bare Ru(0001) slab, surface Ru atom (bonded to 9 Ru, and to 2 C and Cr of the adsorbate; 0.2 Å above the adsorbate-free surface's top heavy atom; one of 3 alike) beside intact adsorbed Cr(CO)6, surface concentration Γ = 0.99 nm⁻² by r2SCAN+rVV10 (remark: at best metastable, as a reacted form is lower) => shortest Ru–Ru bond length 2.69 Å, longest Ru–Ru bond length 2.79 Å, length of the shortest ruthenium–carbon bond to the adsorbate 2.21 Å, maximum Ru–C bond distance to the adsorbate 2.23 Å, bond length between surface Ru and adsorbate Cr 2.77 Å